Simulation summary

Within scalar-relativistic MP2, a free pair of neutral molybdenum and silver atoms (lowest electronic state found, relative to the separated-atom limit) (remark: not checked against measurements) is found to have an interaction energy ΔE_int at 1 Å of 205.4 eV, an interaction energy ΔE_int at 1.1 Å of 129.6 eV, an interaction energy ΔE_int at 1.2 Å of 83.06 eV, an interaction energy ΔE_int at 1.3 Å of 53.89 eV, an interaction energy ΔE_int at 1.4 Å of 35.34 eV and an interaction energy ΔE_int at 1.5 Å of 23.32 eV. Within scalar-relativistic CCSD(T), a free pair of neutral carbon and silver atoms (lowest electronic state found, relative to the separated-atom limit) (remark: not checked against measurements) is found to have an interaction energy ΔE_int at 0.45 Å of 795.3 eV, an interaction energy ΔE_int at 0.5 Å of 595.7 eV, an interaction energy ΔE_int at 0.6 Å of 336.0 eV, an interaction energy ΔE_int at 0.7 Å of 187.8 eV, an interaction energy ΔE_int at 0.8 Å of 107.0 eV and an interaction energy ΔE_int at 0.9 Å of 62.70 eV. a free pair of neutral arsenic and niobium atoms (lowest electronic state found, relative to the separated-atom limit) was studied in scalar-relativistic CCSD(T) (remark: not checked against measurements), where its interaction energy ΔE_int at 0.4 Å equals 3995.3 eV, its interaction energy ΔE_int at 0.45 Å equals 2876.6 eV, its interaction energy ΔE_int at 0.5 Å equals 2127.9 eV, its interaction energy ΔE_int at 0.6 Å equals 1123.1 eV, its interaction energy ΔE_int at 0.7 Å equals 635.9 eV and its interaction energy ΔE_int at 0.8 Å equals 386.5 eV. Within scalar-relativistic LDA, an isolated pair of neutral Ag and Cs atoms (lowest electronic state found, relative to the separate atoms) (remark: not checked against measurements) is found to have an interaction energy ΔE_int at 0.35 Å of 9374.8 eV, an interaction energy ΔE_int at 0.4 Å of 6527.2 eV, an interaction energy ΔE_int at 0.45 Å of 4723.3 eV, an interaction energy ΔE_int at 0.5 Å of 3493.9 eV, an interaction energy ΔE_int at 0.6 Å of 1966.5 eV and an interaction energy ΔE_int at 0.7 Å of 1145.1 eV. a free pair of neutral chlorine and antimony atoms (lowest electronic state found, relative to the separated-atom limit) was studied in scalar-relativistic ωB97M-V (remark: not checked against measurements), where its interaction energy ΔE_int at 0.25 Å equals 9076.3 eV, its interaction energy ΔE_int at 0.3 Å equals 6063.1 eV, its interaction energy ΔE_int at 0.35 Å equals 4123.8 eV, its interaction energy ΔE_int at 0.4 Å equals 2894.9 eV, its interaction energy ΔE_int at 0.45 Å equals 2102.4 eV and its interaction energy ΔE_int at 0.5 Å equals 1571.7 eV. Within scalar-relativistic PBE0, a free pair of neutral manganese and barium atoms (lowest electronic state found, relative to the separated-atom limit) (remark: not checked against measurements) is found to have an interaction energy ΔE_int at 0.7 Å of 655.2 eV, an interaction energy ΔE_int at 0.8 Å of 403.7 eV, an interaction energy ΔE_int at 0.9 Å of 247.6 eV, an interaction energy ΔE_int at 1 Å of 152.6 eV, an interaction energy ΔE_int at 1.1 Å of 96.78 eV and an interaction energy ΔE_int at 1.2 Å of 62.79 eV. an isolated pair of neutral Ga and Ir atoms (lowest electronic state found, relative to the separate atoms) was studied in scalar-relativistic CCSD(T) (remark: not checked against measurements; lacks spin-orbit coupling, which matters here; less sure, as one determinant describes the pair poorly), where its interaction energy ΔE_int at 2.2 Å equals -2.807 eV. an isolated pair of neutral Cl and Nb atoms (lowest electronic state found, relative to the separate atoms) was studied in scalar-relativistic LDA (remark: not checked against measurements), where its interaction energy ΔE_int at 0.6 Å equals 736.4 eV, its interaction energy ΔE_int at 0.7 Å equals 454.7 eV, its interaction energy ΔE_int at 0.8 Å equals 288.3 eV, its interaction energy ΔE_int at 0.9 Å equals 182.2 eV, its interaction energy ΔE_int at 1 Å equals 114.2 eV and its interaction energy ΔE_int at 1.1 Å equals 73.08 eV. a free pair of neutral carbon and sulfur atoms (lowest electronic state found, relative to the separated-atom limit) was studied in scalar-relativistic MP2 (remark: not checked against measurements), where its interaction energy ΔE_int at 0.8 Å equals 63.95 eV, its interaction energy ΔE_int at 0.9 Å equals 34.55 eV, its interaction energy ΔE_int at 1 Å equals 15.92 eV, its interaction energy ΔE_int at 1.1 Å equals 4.686 eV, its interaction energy ΔE_int at 1.2 Å equals -1.807 eV and its interaction energy ΔE_int at 1.3 Å equals -5.328 eV. an isolated pair of neutral H and P atoms (lowest electronic state found, relative to the separate atoms) was studied in scalar-relativistic ωB97M-V (remark: not checked against measurements), where its interaction energy ΔE_int at 1.2 Å equals -2.545 eV. Within scalar-relativistic CCSD(T), a free pair of neutral titanium and yttrium atoms (lowest electronic state found, relative to the separated-atom limit) (remark: not checked against measurements) is found to have an interaction energy ΔE_int at 0.35 Å of 4110.8 eV, an interaction energy ΔE_int at 0.4 Å of 2822.1 eV, an interaction energy ΔE_int at 0.45 Å of 2008.7 eV, an interaction energy ΔE_int at 0.5 Å of 1479.3 eV, an interaction energy ΔE_int at 0.6 Å of 855.3 eV and an interaction energy ΔE_int at 0.7 Å of 517.4 eV. an isolated pair of neutral Cd and Ta atoms (lowest electronic state found, relative to the separate atoms) was studied in scalar-relativistic LDA (remark: not checked against measurements), where its interaction energy ΔE_int at 0.4 Å equals 7821.3 eV, its interaction energy ΔE_int at 0.45 Å equals 5393.0 eV, its interaction energy ΔE_int at 0.5 Å equals 3809.8 eV, its interaction energy ΔE_int at 0.6 Å equals 2054.2 eV, its interaction energy ΔE_int at 0.7 Å equals 1173.1 eV and its interaction energy ΔE_int at 0.8 Å equals 684.9 eV. a free pair of neutral iron and rhodium atoms (lowest electronic state found, relative to the separated-atom limit) was studied in scalar-relativistic PBE0 (remark: not checked against measurements), where its interaction energy ΔE_int at 0.6 Å equals 1004.3 eV, its interaction energy ΔE_int at 0.7 Å equals 541.7 eV, its interaction energy ΔE_int at 0.8 Å equals 305.8 eV, its interaction energy ΔE_int at 0.9 Å equals 179.3 eV, its interaction energy ΔE_int at 1 Å equals 106.8 eV and its interaction energy ΔE_int at 1.1 Å equals 63.46 eV. Within scalar-relativistic LDA, an isolated pair of neutral Fe and Kr atoms (lowest electronic state found, relative to the separate atoms) (remark: not checked against measurements) is found to have an interaction energy ΔE_int at 0.25 Å of 9641.5 eV, an interaction energy ΔE_int at 0.3 Å of 6361.2 eV, an interaction energy ΔE_int at 0.35 Å of 4266.9 eV, an interaction energy ΔE_int at 0.4 Å of 2911.8 eV, an interaction energy ΔE_int at 0.45 Å of 2065.9 eV and an interaction energy ΔE_int at 0.5 Å of 1514.2 eV. a free pair of neutral silver and tantalum atoms (lowest electronic state found, relative to the separated-atom limit) was studied in scalar-relativistic PBE0 (remark: not checked against measurements), where its interaction energy ΔE_int at 0.9 Å equals 398.2 eV and its interaction energy ΔE_int at 1 Å equals 242.9 eV. Within scalar-relativistic LDA, an isolated pair of neutral Li and Lu atoms (lowest electronic state found, relative to the separate atoms) (remark: not checked against measurements) is found to have an interaction energy ΔE_int at 1.5 Å of 3.989 eV, an interaction energy ΔE_int at 1.6 Å of 2.721 eV, an interaction energy ΔE_int at 1.8 Å of 1.173 eV, an interaction energy ΔE_int at 2 Å of 0.297 eV, an interaction energy ΔE_int at 2.2 Å of -0.197 eV and an interaction energy ΔE_int at 2.4 Å of -0.428 eV.